DFT results

formula & symmetry & case & method & remark & result \\
\hline
Zn$_3$Se$_2$S & Cc & substitutional Li on the Zn site (LiZn), Wyckoff 4a (0, 0.08, 0), at the chemical potential limit that most favors the defect & r²SCAN with HSE06 band edges & - & formation energy with Fermi level at valence band top (charge +1) 1.95 eV; formation energy with Fermi level at valence band top (charge 0) 1.17 eV; formation energy with Fermi level at valence band top (charge -1) 1.26 eV \\
BaNbF7 & P21/m & (10-1) surface, ending in F over 2 F, F, Nb, Ba and 2 F, from the bulk band edges & r²SCAN & - & electron affinity 4.22 eV \\
NiPSe$_3$ & C2/m & (0 0 1) surface, 3 Se termination above P & r²SCAN+rVV10 & - & surface energy 0.15 J/m2 \\
ZrS$_3$ (zirconium sulfide) & Cmcm & S-site vacancy (VS), 8g position, fractional coordinates 0.2, 0.91, 0.25, growth environment where the defect forms most readily & r²SCAN+rVV10 with HSE06 band edges & - & formation energy with Fermi level at valence band top (charge 0) 0.28 eV \\
CaLaGa$_3$S$_7$ (calcium lanthanum gallium sulfide) & P2$_1$ & substitutional Mg on the Ga site (MgGa), Wyckoff 2a (0.51, 0.15, 0.76), at the chemical potential limit that most favors the defect & r²SCAN with HSE06 band edges & - & formation energy with Fermi level at valence band top (charge +1) 1.33 eV; formation energy with Fermi level at valence band top (charge 0) 1.40 eV; formation energy with Fermi level at valence band top (charge -1) 2.27 eV \\
CoUS$_3$ (cobalt uranium sulfide) & Pnma & neutral U-site vacancy (VU), under uranium-rich conditions & r²SCAN & - & unrelaxed formation energy 7.27 eV; change of net moment -6 μB \\
Ga4NbO8 & C2/m & (10-1) surface, ending in O over Ga, O and Ga & r²SCAN & - & outer atoms move out from slab middle (O) -0.15 Å \\
ZnMo$_2$O$_7$ (zinc molybdenum oxide) & P2$_1$ & Mo antisite on the Zn site (MoZn) & r²SCAN with HSE06 band edges & - & zero phonon line (hole capture at charge +1) 2.63 eV; relaxation energy (hole capture at charge +1) 0.85 eV; mean phonon energy (hole capture at charge +1) 66 meV; classical barrier to nonradiative capture (hole capture at charge +1) 0.93 eV; emission peak if radiative (hole capture at charge +1) 1.78 eV; emission width at 300 K (hole capture at charge +1) 0.60 eV \\
anatase TiO$_2$ & - & substitutional Al on the Ti site (AlTi) & HSE & - & transition level above valence band (0/-1) 0.74 eV; transition level below conduction band (0/-1) 2.90 eV \\
intermetallic YbPdIn$_2$ & Cmcm & dilute Al impurity & r²SCAN & it replaces In & heat of solution at saturation 0.30 eV; change of volume -6.4 Å³ per solute atom \\
K6Si2OS6 & P21/c & (010) surface, ending in K over S and K & r²SCAN+rVV10 & - & surface energy 0.35 J/m2 \\
Ca$_5$Al$_2$P$_6$ (calcium aluminum phosphide) & Pbam & substitutional Si on the P site (SiP), 4h position, fractional coordinates 0.01, 0.41, 0.5 & HSE & - & transition level above valence band (+1/0) 0.15 eV; transition level below conduction band (+1/0) 1.04 eV; transition level above valence band (0/-1) 0.67 eV; transition level below conduction band (0/-1) 0.52 eV \\
wurtzite-derived Mg2SbN3 & Cmc21 & N on Sb's site & r²SCAN with HSE06 band edges & - & transition level above valence band (+1/0) 1.07 eV; transition level below conduction band (+1/0) 1.64 eV; transition level above valence band (0/-2) 2.68 eV; transition level below conduction band (0/-2) 0.02 eV \\
MgGa$_2$Se$_2$S$_2$ & R$\bar{3}$m & substitutional F on the Se site (FSe) & r²SCAN+rVV10 with HSE06 band edges & - & unpaired electrons (charge +1) 0.00; unpaired electrons (charge 0) 1; unpaired electrons (charge -1) 0.00 \\
Mg$_2$GeO$_4$ & Fd$\bar{3}$m & substitutional Al on the Mg site (AlMg), growth conditions giving the lowest defect formation energy & r²SCAN with HSE06 band edges & further charges may be stable & formation energy with Fermi level at valence band top (charge +1) -3.17 eV \\
Al12Si & Im-3 & (310) surface, ending in Al over 2 Al, Al and 2 Al & r²SCAN & - & outer atoms move out from slab middle (Al) -0.24 Å \\
SbAs$_3$Te$_6$ & P2$_1$/m & (1 0 $\bar{3}$) surface, Te termination above AsTe, Sb, a half layer of Te and 2 Te, from the bulk band edges & r²SCAN+rVV10 & - & electron affinity 4.34 eV \\
Ca2NF & Fd-3m & N vacancy & r²SCAN with HSE06 band edges & - & emission width at 300 K (electron capture at charge +2) 0.48 eV \\
BaAg2SnS4 & I222 & (011) surface, ending in half a plane of Ba over S & r²SCAN & - & tensile surface stress averaged over directions 0.0 N/m \\
GdTa$_3$O$_9$ (gadolinium tantalum oxide) & P2$_1$/m & (1 0 $\bar{1}$) surface, Gd termination above 2 O, from the bulk band edges & HSE & - & ionization potential 7.03 eV \\
Cu2Ga2TeSe3 & C2 & (110) surface, ending in Se over Ga and Se, from the bulk band edges & r²SCAN & - & ionization potential 5.13 eV \\
SrBi$_6$O$_4$(PO$_4$)$_4$ & P$\bar{1}$ & substitutional Sn on the Bi site (SnBi), 2i Wyckoff site with reduced coordinates (0.19, 0.7, 0.67) & DD-RSH-CAM & - & transition level above valence band (+1/-1) 3.12 eV; transition level below conduction band (+1/-1) 2.92 eV \\
LiN$_3$ (lithium nitride) & C2/m & H at an interstitial site (H$_{i}$) & r²SCAN with HSE06 band edges & - & transition level above valence band (+1/0) 2.08 eV; transition level below conduction band (+1/0) 2.93 eV; transition level above valence band (0/-1) 3.03 eV; transition level below conduction band (0/-1) 1.99 eV \\
PdB$_2$O$_4$ & I$\bar{4}$2d & H at an interstitial site (H$_{i}$), growth conditions giving the lowest defect formation energy & r²SCAN with HSE06 band edges & - & formation energy with Fermi level in mid gap 1.40 eV \\
Zn2MoO4(SeO3) & P21 & (001) surface, ending in OSe over 2 O, from the bulk band edges & r²SCAN & - & ionization potential 7.53 eV \\
BaV$_{13}$O$_{18}$ (barium vanadium oxide) & P1 & - & r²SCAN+U & - & nearest neighbours (V–O) 1.96 Å; nearest neighbours (Ba–O) 2.93 Å \\
Bi$_{25}$GaO$_{39}$ (bismuth gallium oxide) & P1 & Ga antisite on the Bi site (GaBi), 1a site at (0.25, 0.07, 0.58) & HSE & further charges may be stable & transition level above valence band (0/-2) 2.93 eV; transition level below conduction band (0/-2) 0.49 eV \\
AgCuInGaTe$_4$ & I$\bar{4}$ & Ag-site vacancy (VAg), growth conditions giving the lowest defect formation energy & r²SCAN+rVV10 with HSE06 band edges & - & formation energy with Fermi level at valence band top (charge 0) 0.47 eV; formation energy with Fermi level at valence band top (charge -1) 0.49 eV \\
Sr$_3$P$_6$O$_6$N$_8$ & P$\bar{3}$ & substitutional C on the N site (CN), site 2d, (x, y, z) = (1/3, 2/3, 0.58), μ$_i$ set by the compound's decomposition phases & r²SCAN with HSE06 band edges & further charges may be stable & formation energy with Fermi level at valence band top (charge 0) 2.07 eV; formation energy with Fermi level at valence band top (charge -1) 3.44 eV \\
diamond cubic Si & Fd-3m & As on Si's site next to Sn on Si's site & HSE & shallow levels aren't counted & only stable charge 1 e \\
SrNb$_6$O$_{16}$ (strontium niobium oxide) & Amm2 & neutral O-site vacancy (VO), oxygen-rich environment, lattice site 4d at (x, y, z) = (0, 0.19, 0.59) & r²SCAN & Another defect let the crystal relax to a form that is 4 meV per atom lower, so the crystal is unstable at 0 K, and these numbers are for the undistorted form & unrelaxed formation energy 6.02 eV; change of net moment 0.0 μB \\
K$_3$Sn$_5$Cl$_3$F$_{10}$ & Cmcm & - & r²SCAN+rVV10 & - & exfoliation energy 17.2 meV/Å²; exfoliation energy 36 meV/atom; layer ionisation energy 5.67 eV \\